Within HSE06 hybrid DFT, the Al_Si-O_i complex in silicon-I (0 charge state, S = 1/2, symmetry close to Cs) (remark: this charge is never the stable one; probably depends on the cell's size; sensitive to the k-mesh) is found to have a total spin-up minus spin-down population of the Al atoms of 0.13 electrons, a total spin-up minus spin-down population of the O atoms of 0.03 electrons and a total spin-up minus spin-down population of the Si atoms of 0.84 electrons. The IDB* inversion domain boundary on (10-10) in hexagonal InN (indium nitride) in P63mc (2×10²⁰ h⁺/cm³ in the valence band) was studied in r2SCAN meta-GGA, where its dilatation normal to the fault plane equals 0.059 angstrom. A Zn atom (bonded to 4 O; 3.73 Å from the defect) at an O vacancy holding one H (charge +1; as H on metal; the missing O was bonded to 2 Ga and 1 Zn; nearest metals Ga at 1.7 Å, Zn at 1.8 Å, Ga at 3.0 Å, Zn at 3.5 Å and Zn at 3.5 Å) in amorphous Ga-Zn oxide (Ga:Zn = 1:5) was studied in r2SCAN meta-GGA (remark: not checked against measurements; a learned potential made the glass; includes a lasting rearrangement of the glass; without the cell's charged background, about 0.2 eV higher per unit of positive charge; with the core hole its sign may differ), where its Zn 1s binding energy shift without final-state effects, relative to the Zn average in the defect-free film equals 0.23 eV and its initial-state ΔBE(Zn 1s) vs. the same atom without the defect equals 0.08 eV. The reaction N-SiH2Cl* + NH3 → N-SiH2(NH2)* + HCl (co-reactant's ligand exchange; following N-H* + SiH2Cl2 → N-SiH2Cl* + HCl; the grafted Si is bonded to one NH of the surface) on β-Si3N4(0001) terminated with 6.0 NH2 and 6.0 NH groups per nm² (surface cell area 1.50 nm²) was studied in transition-state theory on ωB97M-V//r2SCAN+rVV10 (remark: r2SCAN+rVV10 missed its lab check on barriers; the products lie above the transition state), where its log10(k/s⁻¹) from the adsorbed state at 300 °C equals 7.1 and its log10(k/s⁻¹) from the adsorbed state at 400 °C equals 7.7. Within PBE0-D3(BJ)//ωB97X-D3(BJ), the gas-phase EI fragmentation SiH2FCl + e⁻ → [SiHFCl]⁺ + H + 2e⁻ (remark: not checked against measurements) is found to have a thermodynamic energy threshold E_thr at 0 K of 11.92 eV. Within HISS, As on Si's site next to interstitial H in alpha-quartz SiO2 in P3221 (net spin 1 μB at charge +1 and 0 μB at charge 0, in a metastable form at charge +1) (remark: it has rearranged away from the named sites; one charge is never the lowest (negative U); one vibration describes it poorly; such barriers missed their lab check, and real ones can be far lower) is found to have a classical thermal barrier for hole capture from the 1D configuration-coordinate model, starting charge state 0 of 0.25 eV and a Marcus activation energy for hole capture by the defect in charge state 0 of 0.04 eV. Within B2GP-PLYP-D3(BJ)//ωB97X-D3(BJ), gaseous Ni(CO)2(N2) (name: dicarbonyl(dinitrogen)nickel) (remark: not checked against measurements; the double hybrid and the other functionals disagree) is found to have an adiabatic ionization energy of 9.26 eV. Within harmonic transition-state theory on RPBE//rev-vdW-DF2, SiCl2CH3* → CH3* + SiCl2* on Co/Si-terminated CoSi(100) is found to have a log₁₀ of the forward rate constant k_f (s⁻¹) at 200 °C of 0.6, a log₁₀ of the forward rate constant k_f (s⁻¹) at 300 °C of 2.7, a log₁₀ of the forward rate constant k_f (s⁻¹) at 400 °C of 4.1 and a 300 °C reverse rate constant per site at unit coverages, log10(k/s⁻¹) of 7.9. rutile TiO2 with 1 Zn for Ti and 2 Sb for Ti in 8 formula units (lowest arrangement found, stress-free, space group Imm2, the ideal rutile cell's axes a ≤ b, single domain at 0 K and fixed strain) was studied in r2SCAN+rVV10 with PBEsol's Born charges and ε∞ (remark: this method missed its lab check; functionals disagree over twofold along one direction; the cell is polar, so this may be a frozen ferroelectric's response; undoped rutile TiO2 comes out much too soft), where its mean static relative permittivity equals 106, its total (electronic + ionic) dielectric constant along a equals 142, its static dielectric constant along b equals 142 and its static k value in the c direction equals 33.7. one Ca atom incorporated in the a-SiC:H network with 42% H (net charge 0, mean of the cells) was studied in PBEsol on r2SCAN geometries (remark: not checked against measurements; the glass is a bond-switching model; a lower path may be missing), where its barrier to diffuse 10 Å from its lowest-energy site equals 2.53 eV. Within r2SCAN+rVV10, one H2 molecule on free-standing monolayer 1H-WSe2 with two Se vacancies, one in each face and as close as they can be (physically adsorbed) (remark: the molecule can also react with the sheet) is found to have a calculated occupied–unoccupied gap at the Brillouin-zone centre (79-atom periodic sheet) of 1.29 eV. Ir(CH2CHCH2)(CO)3 adsorbed on Al/Ir-terminated IrAl(110) was studied in rev-vdW-DF2 (remark: this method missed its lab check on binding energies; some starts fell apart, so it may be short-lived), where its harmonic Gibbs free energy of adsorption at 10 Pa and 200 °C equals -2.02 eV, its harmonic Gibbs free energy of adsorption at 10 Pa and 300 °C equals -1.70 eV and its harmonic Gibbs free energy of adsorption at 10 Pa and 400 °C equals -1.37 eV.